Cu (copper) (Fm-3m, No. 225), Ir_Cu-H_i pair, 108-site cell, d_pair = 1.69 Å, 3 host neighbors in common, CN(H–Cu) = 3 | r2SCAN | shortest hydrogen-copper distance: 1.67 Å